DFT results

1. aluminum nitride, Sc substitutional on Al neighboring interstitial N (Sc_Al–N_i), charge 0, spin 1/2, about Cs symmetry, nucleus: N with 1 N at 1.34 Å, 2 Al at 1.81 to 2.03 Å and 1 Sc at 2.08 Å, part of the defect and with the most spin, mean of 2 alike: r2SCAN on HSE06 geometries (remark: in a test radical the isotropic part was over 25% off the all-electron value) ¹⁴N isotropic hyperfine coupling constant 27.3 MHz, ¹⁴N anisotropic hyperfine constant b (A∥ = a + 2b) 21.9 MHz
2. Ta(CH3)3Cl2* dissociation into Ta(CH3)3Cl* and Cl* on Si-terminated TaSi2(10-12) with 17.7 preadsorbed Ta atoms per nm², surface cell area 1.53 nm²: rev-vdW-DF2 (remark: this method missed its lab check on clean surfaces' barriers; the surface itself rearranges; it may split as it lands; the layer has a lower arrangement that the search missed; the barrier may be far too high, as the path may not begin at the reactant's lowest pose) energy barrier for the surface reaction from the adsorbed initial state 0.28 eV
3. α-alumina, La substitutional on Al neighboring a La substitutional on Al (La_Al–La_Al), lowest formation energy configuration for each q: DD-r2SCAN (remark: not checked against measurements) ε(0/-) − Ev 9.32 eV, d(ET − EV)/dp, 0/-1 level 21 meV/GPa, rate of change with pressure of EC − ET for the (0/-1) level 29 meV/GPa
4. Y-atom interstitial in amorphous SiCN:H film material with hydrogen concentration of 21 at.%, defect charge +2, EF at mid-gap, mean over cells (lowest-energy site in each): DD-PBE0 on r2SCAN geometries (remark: not checked against measurements; the glass is a bond-switching model; the guest binds to a flaw of the glass in some cells; the glass settled further in some cells; charge or spin leaves the guest in some cells) formation energy with μ_Y set to the energy of an isolated Y atom -5.22 eV